{"formula": "Rb3Bi2ScSe6", "sg": "C2/m", "xc": "r2SCAN+rVV10 shifted to the HSE06 gap", "calculated absorption onset relative to the band gap [eV]": 0.50, "E_onset (direct absorption, α = 10/μm) [eV]": 2.77, "direct absorption coefficient at 589 nm [per μm]": 0.00, "ideal solar cell efficiency η (thickness L = 0.5 μm, direct absorption) [%]": 7.0}